Computed values

Within DFT-r2SCAN, amorphous In-Ga-Zn oxide (In:Ga:Zn = 2:1:1) (remark: a learned potential made the glass) is found to have a fraction of Ga atoms with coordination number 4 of 69 %, a fraction of Ga atoms with coordination number 5 of 28 % and a fraction of Ga atoms with coordination number 6 of 3 %.